Calculated properties

r2SCAN shifted to the HSE06 gap run on Rb2CuCdF6 in P4/mmm finished: zero-frequency electronic refractive index = 1.50, ε_inf = 2.25, refractive index at a wavelength of 589 nm = 1.51, zero-frequency electronic birefringence Δn(0) = 0.038, birefringence (λ = 589 nm) = 0.042, Abbe no. = 74
r2SCAN shifted to the HSE06 gap run on AgZn2AlS4 in I-42m finished: zero-frequency electronic refractive index = 2.28, ε_inf = 5.22, refractive index at a wavelength of 589 nm = 2.38, zero-frequency electronic birefringence Δn(0) = 0.024, birefringence (λ = 589 nm) = 0.023, Abbe no. = 18
r2SCAN+U+rVV10 shifted to the HSE06 gap run on Fe2OBr3 in C2/m finished: zero-frequency electronic refractive index = 2.23, ε_inf = 4.98, refractive index at a wavelength of 589 nm = 2.48, zero-frequency electronic birefringence Δn(0) = 0.115, birefringence (λ = 589 nm) = 0.393, direct optical absorption onset E_onset at 1 μm⁻¹ = 1.73 eV
r2SCAN shifted to the HSE06 gap run on YTiSbO6 in P312 finished: zero-frequency electronic refractive index = 2.00, ε_inf = 4.00, refractive index at a wavelength of 589 nm = 2.05, zero-frequency electronic birefringence Δn(0) = 0.096, birefringence (λ = 589 nm) = 0.104, Abbe no. = 31
r2SCAN+rVV10 shifted to the HSE06 gap run on Rb2PoSe4 in C2/m finished: zero-frequency electronic refractive index = 2.67, ε_inf = 7.15, refractive index at a wavelength of 589 nm = 3.29, zero-frequency electronic birefringence Δn(0) = 0.394, birefringence (λ = 589 nm) = 0.250, direct optical absorption onset E_onset at 1 μm⁻¹ = 1.89 eV
r2SCAN+rVV10 shifted to the HSE06 gap run on NaPb2LaCl8 in P2/m finished: zero-frequency electronic refractive index = 1.86, ε_inf = 3.48, refractive index at a wavelength of 589 nm = 1.91, zero-frequency electronic birefringence Δn(0) = 0.046, birefringence (λ = 589 nm) = 0.049, Abbe no. = 25
r2SCAN shifted to the HSE06 gap run on CsIF2 in P63/mmc finished: zero-frequency electronic refractive index = 1.57, ε_inf = 2.48, refractive index at a wavelength of 589 nm = 1.60, zero-frequency electronic birefringence Δn(0) = 0.204, birefringence (λ = 589 nm) = 0.220, Abbe no. = 37
r2SCAN shifted to the HSE06 gap run on LaBiO3 in Pnma finished: zero-frequency electronic refractive index = 2.19, ε_inf = 4.78, refractive index at a wavelength of 589 nm = 2.26, zero-frequency electronic birefringence Δn(0) = 0.070, birefringence (λ = 589 nm) = 0.078, Abbe no. = 22